DFT results

Calculations on EuAcS2 (space group P4/mmm, #123) with r2SCAN+rVV10 yield an interband part of Im ε(ω) at a photon energy of 3 eV of 0.91 and an interband part of Im ε(ω) at a photon energy of 5 eV of 3.4. Calculations on double perovskite Sr2ScSbO6 (space group P2_1/c, #14) with DFT (r2SCAN) yield a Sc quadrupolar coupling constant CQ (absolute value) of 1.43 MHz, a highest Sc NQR frequency of 0.286 MHz, a Vzz(Sb) of 0.48 ×10²¹ V/m², an asymmetry parameter η of the Sb EFG tensor of 0.44, a Sb quadrupolar coupling constant CQ (absolute value) of 6.28 MHz and a highest Sb NQR frequency of 1.82 MHz.